1. FeIn(BO3)2 (R-3): r2SCAN+U vibrational free energy (50 K) 99 meV/atom, vibrational free energy (100 K) 98 meV/atom, vibrational free energy (200 K) 92 meV/atom, vibrational free energy (298 K) 81 meV/atom, vibrational free energy (600 K) 15 meV/atom, vibrational free energy (1000 K) -123 meV/atom
2. Ru3Al2B2 (Cmmm): r2SCAN meta-GGA vibrational free energy (50 K) 58 meV/atom, vibrational free energy (100 K) 57 meV/atom, vibrational free energy (200 K) 47 meV/atom, vibrational free energy (298 K) 29 meV/atom, vibrational free energy (600 K) -63 meV/atom, vibrational free energy (1000 K) -242 meV/atom
3. V3B2 (P4/mbm): r2SCAN meta-GGA highest phonon frequency 770 cm-1, mean phonon frequency 421 cm-1, Debye temperature of the mean phonon frequency 807 K, widest phonon gap 152 cm-1, zero point energy 78.3 meV/atom, isochoric specific heat at 298 K 0.508 J/(g K)
4. SrGeO3 (C2/c), at 600 K: r2SCAN meta-GGA frequency below which heat is carried in 100 nm grains (50%) 69 cm-1, frequency below which heat is carried in 100 nm grains (90%) 427 cm-1
5. alpha-Sr2CrO4 (I4/mmm): r2SCAN+U and HSE06 static dielectric constant 28.1
6. AuGeS (Pmn21), for T = 300 K: r2SCAN meta-GGA frequency below which heat is carried in 100 nm grains (50%) 51 cm-1, frequency below which heat is carried in 100 nm grains (90%) 146 cm-1
7. Cs2LiVS4 (Fddd), holes: r2SCAN+SOC highest power factor over relaxation time (300 K) 8.6 ×10¹⁰ W/(m K² s), highest power factor over relaxation time (600 K) 15 ×10¹⁰ W/(m K² s), highest power factor over relaxation time (900 K) 18 ×10¹⁰ W/(m K² s)
8. CaMgP2Se6 (R3): r2SCAN and r2SCAN+rVV10 refractive indices for light polarised (across c) 2.510, refractive indices for light polarised (along c) 2.137